First-principles data

Compound & Space group & Method & Result \\
\hline
MgZnAsI & R-3m & mTASK & hole effective mass (harmonic mean over directions) 0.322 m₀ \\
Nb$_{2}$Tl intermetallic & #139 & HSE06 & lowest Γ-point phonon frequency excluding acoustic modes (imaginary reported as negative) 124.5 cm^-1 \\